First-principles data

## CaY2Ge2 (P4/mbm)
PET-OMat-S (machine-learned potential) results
shear modulus (Hill average): 37.35 GPa
Young's modulus (Hill average): 93.23 GPa
elastic constant C11: 105.9 GPa
elastic constant C12: 42.78 GPa
elastic constant C13: 40.59 GPa
elastic constant C33: 96.14 GPa